First-principles data

Au₄Ag₅In(1 0 0) in C2/m, film 7.2 angstroms in thickness by SG4 (remark: doubtful) → D(E) averaged from about 0.2 eV below to about 0.2 eV above EF 0.245 states/eV per atom